First-principles data

crystal	space group	case	theory	remark	result
In2Cu2TeSeS2	#1	-	PBEsol	-	energy of mixing from CuInSeS and CuInTeS in the P1 structure 4.615 meV/atom
IrAsTe (010) surface	#14	12.3 Å film	HISS+SOC	-	electron affinity 4.5 eV
YIrSn intermetallic	#62	platinum incorporated on the iridium sublattice, 1 in 8	optB88-vdW	doubtful: it includes the strain energy of another functional's geometry	substitution energy -0.8 eV
LiO	Pnma	(001) surface, 15.4 Å film	HSE06	-	surface energy 0.9 J/m²
Sc7BCl12	#148	titanium incorporated on the scandium sublattice (next to 6 Cl), 1 in 14	r²SCAN+D3(BJ)-ATM	doubtful: the cells may be in different spin or electronic states, so their differences needn't come from the stated change	substitution energy 1.0 eV
TiSnTaSe6 (titanium tin tantalum selenide)	#156	indium incorporated on the tin sublattice, 1 in 4	r²SCAN+D3(BJ)	-	density of states within about 0.4 eV of the Fermi level 0.372 states/eV per atom
Mo3VTe8 (molybdenum vanadium telluride)	#187	neutral vacancy on the molybdenum sublattice (site 1 of 2), 36-atom cell	HSE06	doubtful: the moment doesn't fit the electron count, so bands are partly filled on this k-mesh	calculated gap between filled and empty levels 0.000 eV; net spin moment of the cell 2 μB; largest spin moment on one atom 1.465 μB
Ba2Sr7	P-3m1	(10-10) surface, 11.6 Å film	r2SCAN	-	density of states within about 0.2 eV of the Fermi level 1.667 states/eV per atom